Computed values

interstitial O in non-crystalline Ga-Zn oxide of metal ratio Ga:Zn = 1:2, at a site where it rests at charge 0 as a peroxide ion, with O bonded to Zn at 1.96 Å, Ga at 1.98 Å, and O bonded to Ga at 1.89 Å, Zn at 2.08 Å, Fermi level at the conduction band minimum, against ½O2 | DD-PBE0 (remark: a learned potential made the glass; not checked against measurements, and a related check on crystals missed; one site in one model) | E_f (q = 0): 1.16 eV | E_f (q = -2): -3.21 eV
SiH3SiH2SiH2 on Si-terminated tetragonal WSi2(112) with 12.9 preadsorbed O atoms per nm², 1.24 nm² cell | RPBE//rev-vdW-DF2 (remark: the same calculation in rev-vdW-DF2 missed its lab check on clean surfaces; the surface itself rearranges; may include a further rebuilding of the surface) | energy of formation from SiH4(g) and H2(g): 0.81 eV | change in E_ads with respect to the pristine surface (positive = less strongly bound): 1.04 eV
oxygen vacancy in amorphous Sn–Zn–O (Sn:Zn = 2:1), mean over sites, Fermi level at the conduction band minimum, against ½O2 | DFT-r2SCAN (remark: a learned potential made the glass; not checked against measurements; some of its traps are shallow in r2SCAN, and may ionise in a larger cell) | E_f (q = 0): 3.42 eV
Ni(CO)2 adsorbed on Al-terminated Ni2Al3(10-11) | rev-vdW-DF2 (remark: this method missed its lab check) | ΔE_form (ref. Ni(s), CH4(g), H2O(g), H2(g)): 1.87 eV
RhCp(CO) adsorbed on Rh(100) | RPBE//rev-vdW-DF2 (remark: the same calculation in rev-vdW-DF2 missed its lab check; a ligand is bound by another atom than usual; an adsorbate's ring lies on the surface, and has nearly left its metal) | ΔE_form (ref. Rh(s), CH4(g), H2O(g), H2(g)): 7.52 eV
interstitial oxygen near the 4H-SiC(11-20)/SiO2 interface, 0.6 Å into the amorphous SiO2 from interface 1, bonded to 2 Si at charge +2, bonded to 2 Si at charge -2, Fermi level at the VBM of 4H-SiC, against O2 molecules | HISS (remark: one site in one model; its rebonding leaves an atom further out short of a bond; its depth differs with its charge; not checked against measurements) | E_f (q = -1): 1.39 eV
CH2 adsorbed on Mo(110) precovered with 2.3 acac per nm², 1.75 nm² cell, acac: acetylacetonate | optB88-vdW//rev-vdW-DF2 (remark: the same calculation in rev-vdW-DF2 missed its lab check on clean surfaces; the layer rearranges into a lower form than its reference) | energy of formation from CH4(g) and H2(g): 0.55 eV
P on In's site near the interface of Al2O3 on In-terminated InP(001), 0.9 Å into the InP from interface 1, the upper cation-terminated (001) face of InP against Al2O3, at a site bonded to 2 O + 2 P, Fermi level at the VBM of InP, against black P and tetragonal In | DFT-HSE06 (remark: one site in one model; includes a wider rearrangement of the stack; not converged with the cell's size; a hybrid's energy for a metal is a doubtful reference; not checked against measurements) | E_f (q = -1): 2.25 eV
interstitial O in non-crystalline In-Ga oxide of metal ratio In:Ga = 1:5, at a site where it rests at charge 0 as a peroxide ion, with O bonded to Ga at 1.86 Å, Ga at 2.35 Å, and O bonded to Ga at 2.04 Å, Ga at 2.19 Å, In at 2.32 Å, Fermi level at the conduction band minimum, against ½O2 | DD-PBE0 (remark: a learned potential made the glass; not checked against measurements, and a related check on crystals missed; one site in one model; includes a lasting rearrangement of the glass) | E_f (q = 0): 0.85 eV | E_f (q = -2): -2.91 eV
Ga_Al substitutional defect near the Al2O3/Al0.25Ga0.75N(0001) interface, 3.1 Å into the amorphous Al2O3 from interface 2, the N face, (000-1), of Al0.25Ga0.75N against Al2O3, at a site bonded to 4 O, Fermi level at the VBM of Al0.25Ga0.75N, against α-Ga and fcc Al | HISS (remark: one site in one model; a hybrid's energy for a metal is a doubtful reference; not checked against measurements) | E_f (q = 0): 3.29 eV
atomic C adsorbed on Si-terminated NbSi2(10-12) precovered with 11.7 O per nm², 1.53 nm² cell | r²SCAN+rVV10//rev-vdW-DF2 (remark: the same calculation in rev-vdW-DF2 missed its lab check on clean surfaces; the surface itself rearranges; the layer has a lower arrangement that the search missed; may include a further rebuilding of the surface) | energy of formation from CH4(g) and H2(g): 2.10 eV | change in E_ads with respect to the pristine surface (positive = less strongly bound): 0.09 eV
cyclo[CCHCHCHCH] on Ir(111) at a preadsorbed N coverage of 3.9 nm⁻², 1.03 nm² cell | r²SCAN+rVV10//rev-vdW-DF2 (remark: the same calculation in rev-vdW-DF2 missed its lab check on clean surfaces) | energy of formation from CH4(g) and H2(g): 5.66 eV | change in E_ads with respect to the pristine surface (positive = less strongly bound): 0.43 eV